First-principles data

otherwise Cl-covered Si(001)-2×1, reaction SiH2Cl2(g) → SiH2Cl* + Cl* (dissociative adsorption) at the two atoms of one dimer (bare Si and bare Si), 2.36 nm² cell; transition-state theory on HSE06-D3(BJ)//r²SCAN+rVV10 with a CCSD(T) cluster correction (remark: r2SCAN+rVV10 missed its lab check on barriers); log10(k/s⁻¹) from the adsorbed state at 800 °C: 11.2; log10(k/s⁻¹) from the adsorbed state at 1000 °C: 11.4